Simulation summary

## ordered Mo$_{0.75}$W$_{0.25}$S$_{2}$, freestanding sheet
LAK results
conduction band minimum below the vacuum level: 4.14 eV

## (11$\bar{2}$0)-oriented InAlAsSb surface (P3m1), thickness t = 10.8 Å
HSEsol results
conduction band minimum below the vacuum level: 3.87 eV